dissociation of adsorbed ZrF3 into ZrF2* and F* on Al-terminated ZrAl3(110) (D0₂₃ structure)
functional: optB88-vdW//rev-vdW-DF2
remark: this method puts whole depositions too far uphill
reaction energy (each species adsorbed separately): 0.00 eV

decomposition of SiH3CH3* to SiH2CH3* + H* over silicon-terminated tetragonal MoSi2(112) with preadsorbed fluorine (16.9 atoms/nm²), surface cell area 1.24 nm²
functional: RPBE//rev-vdW-DF2
remark: not checked against measurements; the surface itself rearranges; the layer rearranges into a higher form than its reference, and a lower one may exist; an adsorbed state may be short-lived; the layer has a lower arrangement that the search missed; may include a further rebuilding of the surface
reaction energy (each species adsorbed separately): 1.20 eV

ligand dissociation over Al-terminated NiAl(100) (*Ni(CH3N(CH3)CH2C(CH3)O) → *Ni + *CH3N(CH3)CH2C(CH3)O)
functional: rev-vdW-DF2
remark: this method puts whole depositions too far uphill
reaction energy (each species adsorbed separately): -0.38 eV

Rh(CH2CHCH2)(CO)* → Rh(CO)* + CH2CHCH2* step on a mixed Al/Rh-terminated RhAl(110) slab carrying 4.9 co-adsorbed AlCl per nm², surface cell area 1.01 nm²
functional: optB88-vdW//rev-vdW-DF2
remark: this method puts whole depositions too far uphill; an adsorbed state may be short-lived
reaction energy (each species adsorbed separately): -0.34 eV

surface reaction AlH(CH3)2(ads) → AlH(CH3)(ads) + CH3(ads) on Al/Sc-terminated Al3Sc(111) with preadsorbed Sc at a coverage of 10.3 nm⁻², surface cell area 1.16 nm²
functional: optB88-vdW//rev-vdW-DF2
remark: this method puts whole depositions too far uphill; the program warned about an electronic state; it may split as it lands; an adsorbed state may be short-lived
reaction energy (each species adsorbed separately): -0.23 eV

the reaction Ir(CH2CH)* → Ir* + CH2CH* on Ir(100)
functional: r2SCAN+rVV10//rev-vdW-DF2
remark: this method puts whole depositions too far uphill
reaction energy (each species adsorbed separately): -0.22 eV

splitting of the cyclic adsorbate CH2CHCHCHCHCH into adsorbed C6H6 and one hydrogen adatom on the (111) face of platinum
functional: r2SCAN+rVV10//rev-vdW-DF2
remark: not checked against measurements
reaction energy (each species adsorbed separately): -0.52 eV

Al2SiO5 in the amorphous state, reaction Si-O + H2 → Si-H + H-O of one molecule with one Si-O bond, at a representative 1.62 Å Si–O bond, with the attacked Si coordinated by 5 O, and the leaving O by 1 Si and 2 Al at 93° and 132° to that bond
functional: PBE0-D3(BJ) on r2SCAN+rVV10 geometries
remark: the same calculation in r2SCAN+rVV10 missed its lab check on reaction energies; a learned potential made the glass; other bonds change too; the search is unsure in glasses with a metal; the attacked bond doesn't fully break
reaction energy (from the free gas and the empty glass, negative if favourable): 1.49 eV